| Compound | Symmetry | Case | Theory | Surface energy [J/m2] |
|---|---|---|---|---|
| Co2LaGe2 (101) surface | I4/mmm | top layer half a layer of La, then Co | r2SCAN | 1.54 |
| Ir2TaMg (112) surface | I4/mmm | top layer Ir2TaMg, then Ir2TaMg | r2SCAN | 1.99 |
| Al3YC3 (10-10) surface | P6_3/mmc | top layer Al2C (out of Al3C3), then AlC2 (out of Al3C3) and 2 Y | r2SCAN | 1.79 |
| magnesium monosulfide (11-20) surface | R3m | top layer MgS, then MgS | r2SCAN | 0.66 |